Calculated properties

crystal & system & functional & remark & vacuum level shift relative to the unmodified surface, referenced to the electrostatic potential deep in the slab [eV] \\
\hline
originally adsorbate-free amorphous InGaZnO$_{4}$ following an uptake of 3.4 HBr per nm² & 1.16 nm² slab cell & HSE06//r²SCAN+rVV10 & a rebuilt layer, which a real surface needn't reach; one patch of a glass that a learned potential made & -0.38 \\